First-principles data

[PBEsol] Al₃Sc (Pm3̄m), random distribution of Ge on the Al sublattice, 12.0 per 100 lattice sites, or 16% of the Al sites: shortest Ge–Ge distance = 2.83 Å, minimum Ge–Sc nearest-neighbor distance = 2.72 Å, minimum Ge–Al nearest-neighbor distance = 2.78 Å, shortest Sc–Sc distance = 3.79 Å, minimum Sc–Al nearest-neighbor distance = 2.82 Å, shortest Al–Al distance = 2.80 Å